DFT results

Calculations on Pt<sub>2</sub>Ge<sub>2</sub>TeSe (space group P2<sub>1</sub>) with r²SCAN+rVV10 yield a calculated smallest direct gap of 0.845 eV.

With HSE06 hybrid DFT, we obtain for KAu<sub>2</sub>As (space group Cmcm) a calculated smallest direct gap of 1.765 eV.

With r2SCAN meta-GGA, we obtain for SrZrO<sub>3</sub> (space group Pnma) (+2% biaxial strain in the (100) plane) a calculated smallest direct gap of 4.117 eV.

Calculations on C<sub>16</sub>H<sub>14</sub>IN<sub>3</sub>Te<sub>2</sub> (space group P1) with r²SCAN+D3(BJ) yield a calculated smallest direct gap of 2.404 eV.